Calculated properties

Q: What does r²SCAN+rVV10 give for H$_{2}$ adsorbed on the clean GaAs(110) surface (coverage 0.74 × 10¹⁴ cm⁻², molecular state) (remark: this method missed its lab check)?
A: The adsorption energy (negative if bound) is -0.08 eV.

Task: estimate the r²SCAN ΔSCF on r²SCAN+rVV10 geometries result for a B atom (in BCl2; bonded to 2 Cl, and to O of the surface) of reacted BCl3 (split into BCl2HO (with OH from the slab, with no bond to the surface) and Cl (on Ge)) on Ge(100)-(2×1) slab with one OH at the same end of every dimer in a row and one H at the opposite end (adsorbed at an areal density of 0.78/nm²) (remark: not checked against measurements; other products may be lower; less sure, as electrons probably drifted into a level that the hole pulls down).
Answer: core-level B 1s binding-energy shift (relative to B bonded to 3 Cl in gaseous BCl3) -2.52 eV and final-state (screening) part of the B 1s shift (relative to B bonded to 3 Cl in gaseous BCl3) -0.90 eV

Q: What does PBE0-D3(BJ) on r²SCAN+rVV10 geometries give for the reaction Si-O + CH3OH → Si-OCH3 + H-O of one molecule with one Si-O bond in borophosphosilicate glass with three B and two P to 14 Si (modelled as Si28B6P4O75) (lowest found in a search over such bonds) (remark: the same calculation in r2SCAN+rVV10 missed its lab check on reaction energies; the glass is a bond-switching model)?
A: The reaction energy (from the free gas and the empty glass, negative if favourable) is -0.64 eV.

Q: What does r²SCAN on HSE06 geometries give for Si on Hf's site next to Y on Hf's site in HfO2 (space group Pca21) (charge 0, spin 1/2, about C1 symmetry, nucleus: O with 3 Hf at 2.08 to 2.22 Å and 1 O at 2.19 Å, 2.19 Å from the atom with the most spin) (remark: a lower, rearranged state exists; the electron may be partly the host's own; in a test radical the isotropic part was over 25% off the all-electron value)?
A: The isotropic ¹⁷O hyperfine coupling a is -78.5 MHz and the axial ¹⁷O hyperfine coupling b (A∥ = a + 2b) is -57.1 MHz.

Q: What does r2SCAN give for an O atom (bonded to 2 In and 2 Zn; 3.20 Å from the defect) at interstitial H (charge -1; as a hydroxyl; nearest metals In at 2.4 Å, Zn at 2.5 Å, Zn at 2.5 Å, In at 2.6 Å and Zn at 3.4 Å) in amorphous In-Zn oxide (In:Zn = 1:2) (remark: not checked against measurements; a learned potential made the glass; it may ionize in a larger cell; metals trap two of the electrons, and in HSE06 such forms are almost never as stable as charge +1; without the cell's charged background, about 0.2 eV higher per unit of positive charge; with the core hole its sign may differ)?
A: The initial-state O 1s binding-energy shift (relative to its element's mean in the defect-free film) is -0.20 eV and the initial-state O 1s binding-energy shift (relative to the same atom without the defect) is -0.12 eV.

Q: What does HSE06 ΔSCF on r²SCAN+rVV10 geometries give for a surface Ga atom (bonded to 3 N, and to W of the adsorbate; level with the adsorbate-free surface's top heavy atom) beside intact adsorbed W(CO)6 on clean (10$\bar{1}$0)-oriented GaN surface (adsorbed at an areal density of 1.01/nm²) (remark: its lab check passed, but had no case like this; at best metastable, as a reacted form is lower)?
A: The core-level Ga 2p3/2 binding-energy shift (relative to the substrate's own line) is 1.04 eV.

Task: estimate the B3LYP-D4/C-PCM result for the aqueous cleavage of the Si-N bond of Si(OSi(OH)3)(OH)2-NHSiH3 (a cluster model of nitride with silica on it) by HO2⁻ (keeping its O-O bond) (associative attack at 1 molar etchant, with 3 more water molecules included explicitly) (remark: this method missed its lab check; ωB97M-V's Si-N barriers are far below those from measured etch rates).
Answer: Gibbs energy rise at 25 °C (between the two points that set ωB97M-V's barrier) 61.6 kJ/mol

Task: estimate the r²SCAN on r²SCAN+rVV10 geometries result for a Cl atom (bonded to 2 Ga of the surface) of the adsorbed product of the step TiCl4 → TiCl3* + Cl* on bare (010)-oriented β-Ga$_{2}$O$_{3}$ surface (adsorbed at an areal density of 0.73/nm²) (remark: the surface is metastable, as it has a lower form; the product may have lower forms).
Answer: Bader charge of Cl (ground state) -0.55 e, Bader charge of Cl (with the core hole, counting its charge) 0.09 e and adsorbate's gain of Bader electrons with the core hole (which overstates the charge transfer) 0.31

Q: What does r²SCAN+rVV10 give for the etch step (*N)2(*NH)SiH + HF(g) → (*N)2(*NH)SiF + H2(g) (HF replacing H) on (0001) β-Si$_{3}$N$_{4}$ bearing 6.0 Si-H bonds and 6.0 NH groups per nm² (A$_{cell}$ = 1.50 nm²) (remark: charges from the smooth valence density)?
A: The Bader charge of the reacting Si atom at the transition state is 3.08 e and the Bader charge of the reacting F atom at the transition state is -0.78 e.

Q: What does RPBE give for Mg migration along the Σ9 (114)[1$\bar{1}$0] symmetric tilt GB of bcc Mo (remark: the same calculation in r2SCAN missed its lab check; may depend on the cell's width)?
A: The activation energy including any defect formation (along [1-10]) is 2.91 eV, the activation energy in the easiest direction minus the bulk's is -0.95 eV and the activation energy in the easiest direction minus the bulk's, plus the segregation energy is -2.02 eV.

Q: What does r²SCAN on HSE06 geometries give for C on O's site next to Zn on Al's site in alpha-Al2O3 (space group R-3c) (charge -1, spin 1, about C1 symmetry, nucleus: Zn with 4 O at 1.95 to 2.16 Å and 1 C at 2.14 Å, part of the defect, 2.14 Å from the atom with the most spin) (remark: the isotropic part lacks core polarization)?
A: The isotropic ⁶⁷Zn hyperfine coupling a is 29.1 MHz and the axial ⁶⁷Zn hyperfine coupling b (A∥ = a + 2b) is 5.36 MHz.

Q: What does ωB97M-V//ωB97X-D3(BJ) give for gaseous Ru(acac)2(cod)⁻ (anion of: bis(acetylacetonato)(1,5-cyclooctadiene)ruthenium)?
A: The ground-state spin multiplicity is 2.

Q: What does CCSD(T)//ωB97X-D3(BJ) give for the gas-phase ligand exchange SiH2I2 + SnCl4 → SiHClI2 + SnHCl3 (remark: not checked against measurements)?
A: The reaction enthalpy at 298 K is -15.4 kJ/mol.

Task: estimate the HSE06 result for a pair made of Zn at a substitutional site and a Na interstitial defect in diamond cubic silicon (space group Fd$\bar{3}$m) (charge 0, spin 1/2, about Cs symmetry, nucleus: Na with 1 Zn at 2.50 Å and 9 Si at 2.54 to 2.83 Å, part of the defect, 2.77 Å from the atom with the most spin) (remark: probably depends on the cell's size; the isotropic part lacks core polarization).
Answer: isotropic ²³Na hyperfine coupling a -3.63 MHz and axial ²³Na hyperfine coupling b (A∥ = a + 2b) 2.01 MHz

Task: estimate the HSE06 (partly with r²SCAN force constants) + T-matrix and Boltzmann transport result for Ca on Zn's site in ZnInGaO4 (space group R3m) (ordered model, neutral, 1e20 defects/cm³) (remark: the same calculation in r2SCAN missed its lab check; the real, disordered material conducts heat much less well).
Answer: lattice thermal conductivity at 300 K (along c) 16.4 W/(m K)

Q: What does HSE06 give for a pair made of a Ge substitutional on Zr and a Nb substitutional on Zr in monoclinic zirconium dioxide (lowest-energy configuration for each charge state) (remark: its two charges lie on unlike sites or axes; not checked against measurements)?
A: The transition level above valence band (+1/-1) is 3.68 eV, the pressure coefficient of the transition level's height above the valence band (+1/-1) is 36 meV/GPa and the pressure coefficient of the transition level's depth below the conduction band (+1/-1) is -39 meV/GPa.

Task: estimate the DD-PBE0 result for an O vacancy occupied by two H in amorphous In-Ga-Zn oxide with In:Ga:Zn = 3:1:2 (remark: a learned potential made the glass; not checked against measurements).
Answer: standard deviation over sites of the lowest single-hop barrier (charge 0, H moves among the metals) 0.22 eV

Task: estimate the TASK result for B on Si's site near the interface of pseudomorphic Si0.75Ge0.25 on Si(001) (7.5 Å into the Si from interface 1) (remark: one site in one model; shallow levels aren't counted).
Answer: stable charge across the gap of Si0.75Ge0.25 -1 e

Task: estimate the transition-state theory on rev-vdW-DF2//r²SCAN+rVV10 result for the etch step HF(g) → F (on 1 Ga) + H (on 1 As) (HF splitting its H-F bond, starting over Ga and As) on (110) face of In$_{0.5}$Ga$_{0.5}$As with no preadsorbed species (A$_{cell}$ = 1.46 nm²) (remark: not checked against measurements; the alloy is an ordered stand-in).
Answer: log10 of the rate of crossing the barrier in s⁻¹ (from the gas at 1 Torr, per free site, 600 °C) 4.6, log10 of the rate constant of crossing the barrier in s⁻¹ (from the adsorbed state, 25 °C) 10.2, log10 of the rate constant of crossing the barrier in s⁻¹ (from the adsorbed state, 250 °C) 11.1 and log10 of the rate constant of crossing the barrier in s⁻¹ (from the adsorbed state, 600 °C) 11.6

Task: estimate the optB88-vdW//rev-vdW-DF2 result for Co(CH$_{2}$CHCH$_{2}$) on the mixed cobalt/silicon-terminated CoSi$_{2}$ (110) surface (remark: the same calculation in rev-vdW-DF2 missed its lab check).
Answer: formation energy (against Co(s), CH4(g) and H2(g)) 1.47 eV

Q: What does LAK on r²SCAN geometries give for an In atom (bonded to 6 O at 2.03 to 2.52 Å) in amorphous ternary oxide containing indium and gallium in a mole ratio of 1 to 2 (quenched structure 7, no defects) (remark: such values missed their lab check, which had only other elements; a learned potential made the glass)?
A: The quadrupole coupling C_Q of ¹¹⁵In is -298 MHz.

Q: What does HSE06+D3(BJ)//r²SCAN+rVV10 give for a 4-atom Zn cluster on α-cristobalite SiO2(101) with 2.4 OSiMe3 and 2.4 OH per nm² (lowest form found, unreacted with the surface) (remark: the same calculation in r2SCAN+rVV10 missed its lab check)?
A: The binding energy per atom against free atoms (positive if bound) is 0.36 eV and the energy to split into adsorbed clusters of 2 and 2 atoms is 0.13 eV.

Q: What does ωB97M-V/C-PCM//B3LYP-D4 with no outer waters and a literature proton hydration energy give for the loss of H⁺ from [Ba(NO$_{3}$)(H$_{2}$O)$_{8}$]⁺ to give [Ba(NO$_{3}$)(OH)(H$_{2}$O)$_{7}$] in water (ligand, in any protonation state: nitrate) (remark: the same calculation in ωB97M-V/SMD missed its lab check)?
A: The pKa at 25 °C is 15.4.

Task: estimate the r2SCAN result for an ordered alloy with Nb on 1 of 8 Ti sites in TiN (space group Fm-3m) (neutral Ti7NbN8 cell of symmetry Fm-3m, in tension along [100], other stresses relaxed).
Answer: volume change (at 13.6% tensile strain) 9.2 %, volume change (at 15% tensile strain) 10.1 % and volume change (at 17.5% tensile strain) 11.8 %